underdense amorphous InGaZnO4 of density 5.53 g/cm³, O vacancy holding two H (charge +1; as two H on metals; the missing O was bonded to 1 Ga and 2 Zn; nearest metals Zn at 1.8 Å, Ga at 2.2 Å, Zn at 2.5 Å, Zn at 3.3 Å and Ga at 3.7 Å) / r2SCAN (remark: not checked against measurements; a learned potential made the glass; the structure isn't a minimum in HSE06; this form is never the stable one in HSE06) / root-mean-square width of the entire electron spin resonance spectrum arising from indium, gallium and hydrogen hyperfine interactions 10.0 mT / standard deviation of the complete electron paramagnetic resonance line shape from hyperfine coupling to all indium, gallium and hydrogen nuclei but the single largest contributor 6.3 mT / spin delocalization (participation ratio, fraction of the ~170-atom cell) 0.076